First-principles data

formula, symmetry, system, method, remark, substitution energy E_sub [eV]
Sc5SeS4, R-3m, "point defect Br(Se), 1 in 4", r2SCAN+SOC, doubtful: it includes the strain energy of another functional's geometry, 1.30
BaRh3Ge2, P6/mmm, "point defect Y(Ba), 1 in 6", vdW-DF3-opt1, doubtful: it includes the strain energy of another functional's geometry, -0.49
delta-hafnium mononitride, -, "point defect Cu(Hf), 1 in 27", DFT (r2SCAN), doubtful, 3.34
ZrAg5, P4/mmm, "point defect Cd(Ag) (site 3 of 3), 1 in 20", DFT-LDA, doubtful: it includes the strain energy of another functional's geometry, -0.16
Y5Si3, P6_3/mcm, "point defect Pd(Si), 1 in 12", hybrid DFT (HSE06), -, 0.58
Cs2Ag2TiS4, P42/mcm, "Nb substituting for Ti, 1 in 4", DFT (r2SCAN), -, 2.10
α-PbO2-type stannic oxide, Pbcn, "point defect B(Sn), 1 in 8", r2SCAN+D3(BJ), -, 2.89
TaWMo2Se8, Cm, "point defect Bi(Mo) (site 1 of 2), 1 in 4", r2SCAN+D3(BJ), -, 4.86
La2RuNi3, R-3m, "point defect Zr(La), 1 in 8", r2SCAN-L, doubtful: it includes the strain energy of another functional's geometry, 0.00
TaRhCo4, F-43m, "point defect Sc(Ta), 1 in 4", DFT (r2SCAN), -, -0.39
MgSc2In, Cmcm, "Pb substituting for In, 1 in 12", optB88-vdW, doubtful: it includes the strain energy of another functional's geometry, 0.14
ZnIr2Te4, I4_1/amd, "point defect In(Zn), 1 in 4", PET-OMat-S+D3(BJ) (machine-learned potential), -, 0.35
Th3P4-type La3Se4, -, "point defect I(Se), 1 in 16", OFR2, doubtful: it includes the strain energy of another functional's geometry, 1.76
K2LiNiF6, Fm-3m, "Sr substituting for K, 1 in 6", DFT (PBEsol), -, -4.28
Sc9Al3O2, P-3m1, "Zn substituting for Al (site 1 of 2), 1 in 6", vdW-DF3-opt2, doubtful: it includes the strain energy of another functional's geometry, 0.37
In3Ga5P2As6, P1, "Mg substituting for In (site 3 of 3), 1 in 6", hybrid DFT (HSE06), doubtful: it includes the strain energy of another functional's geometry, 0.33
ZrNbW4, F-43m, "Hf substituting for Zr, 1 in 4", hybrid DFT (HSE06), -, -0.10
Ca2Pt2Sn, C2/m, "point defect Ge(Sn), 1 in 6", rev-vdW-DF2, doubtful: it includes the strain energy of another functional's geometry, -0.17
SrMgIn3, I-4m2, "point defect Ag(In) (5-fold site), 1 in 15", r2SCAN+SOC, doubtful: it includes the strain energy of another functional's geometry, 0.16
Sc8As4S3, C2/m, "point defect Zr(Sc) (next to 2 As and 3 S), 1 in 16", DFT (PBEsol), -, 0.62
scheelite lutetium orthovanadate, -, "point defect Ir(V), 1 in 4", DFT (r2SCAN), -, 8.07
C15 ZrMo2, Fd-3m, "vanadium on the zirconium site, 1 in 8", PET-OMat-S (machine-learned potential), -, 1.52
Ag4HgGe2S7, Cc, "Pt substituting for Ag (site 4 of 4), 1 in 8", r2SCAN+D3(BJ)-ATM, doubtful: it includes the strain energy of another functional's geometry, 1.37
TiCr2, Fd-3m, "Ca substituting for Ti, 1 in 8", DFT-LDA, doubtful: it includes the strain energy of another functional's geometry, 3.92